{"compound": "HgPt", "space_group": "No. 123", "method": "DFT (PBEsol)", "enthalpy of formation [eV atom⁻¹]": -0.03}
{"compound": "AuPd7Ge", "space_group": "No. 44", "method": "r2SCAN meta-GGA", "enthalpy of formation [eV atom⁻¹]": -0.17}
{"compound": "V6Rh5CoO24", "space_group": "No. 1", "method": "r2SCAN+U", "site magnetic moment (max.) [Bohr magnetons]": 2.50, "net magnetization [T]": 0.07, "spin polarization ratio at the Fermi energy (absolute value) [%]": 80, "min(E_non-FM) − EFM [meV per magnetic atom]": 7}
{"compound": "V3WS6", "space_group": "P6322", "method": "r2SCAN+rVV10", "calculated bandgap energy [eV]": 0.32}
{"compound": "rubidium polyphosphate", "space_group": "No. 14", "method": "r2SCAN+rVV10", "bulk modulus [GPa]": 33}
{"compound": "Zr4O5N2", "space_group": "No. 42", "system": "(101) face", "method": "r2SCAN meta-GGA", "remark": "may be polar", "surface formation energy [J/m²]": 1.60}
{"compound": "SnGeSi4", "space_group": "No. 166", "method": "r2SCAN meta-GGA", "bulk modulus [GPa]": 78}
{"compound": "Hg2K2Sb2Te5Se", "space_group": "No. 31", "method": "G0W0 with spin-orbit coupling", "calculated bandgap energy [eV]": 1.61}